First-principles data

At the SevenNet-l3i5 (machine-learned potential) level, an O-for-F substitution (O_F) in cubic EuF2 (europium difluoride) (Fm-3m) (substitution level 1/16) shows a substitution energy E_sub of 0.90 eV.
According to DFT (PBEsol), a Nb-for-W substitution (Nb_W) (site 1 of 3) in tetragonal MoW3O12 (P4) (substitution level 1/6) (remark: doubtful) has a substitution energy E_sub of 0.14 eV.
According to PET-OMat-S (machine-learned potential), a Ge-for-Al substitution (Ge_Al) in tetragonal AlIn2Sb3 (I-4m2) (substitution level 1/5) has a substitution energy E_sub of 0.77 eV.
According to DFT (PBE), Ge substituting for Al (6-fold site) in Ga2Al2SiO8 (Cm) (1 in 4) has a substitution energy E_sub of 5.55 eV.
At the DFT (PBEsol) level, a Bi-for-Nb substitution (Bi_Nb) in hexagonal NbBaS3 (P6_3/mmc) (substitution level 1/6) shows a substitution energy E_sub of 3.04 eV.
At the PET-MAD-S 1.6 (machine-learned potential) level, Zn substituting for Li in LiNbS3 (R-3) (1 in 6) shows a substitution energy E_sub of 1.02 eV.
According to MACE-MPA-0 (machine-learned potential), Se substituting for As (site 5 of 6) in GaB5As6 (Cm) (1 in 18) has a substitution energy E_sub of 0.27 eV.
According to PET-OMat-S+D3(BJ) (machine-learned potential), a Nb-for-Ta substitution (Nb_Ta) in orthorhombic Ta2O5 (tantalum(V) oxide) (Pbam) (substitution level 1/8) has a substitution energy E_sub of 1.11 eV.